{"formula": "amorphous Ga-Zn-O with Ga:Zn = 2:1", "case": "Ga atom (bonded to 4 O at 1.83 to 1.87 Å), melt-quench model no. 1, without defects", "xc": "DFT (r2SCAN)", "remark": "such values missed their lab check; a learned potential made the glass", "⁷¹Ga quadrupole coupling constant (C_Q) [MHz]": -15.6, "η_Q": 0.12}
{"formula": "cubic cobalt disilicide (CoSi2)", "sg": "Fm-3m", "case": "B at an interstitial site", "xc": "DFT (r2SCAN)", "relaxation volume V_rel calculated with a supercell of 192 lattice sites [Å^3]": 6.4, "distance from the point-defect atom to the closest silicon atom [angstrom]": 1.87, "QTAIM charge of the B defect atom [e]": -0.99}